Calculated properties

formula, space group, functional, volume per atom [Å³ per atom]
Ti6In2N, P-3m1, r²SCAN, 16.3
CoSc2IO8, Cmmm, r²SCAN, 11.4
ScMg3Pt4, Pmma, r²SCAN, 16.1
Ba2Al3, Immm, r²SCAN, 30.0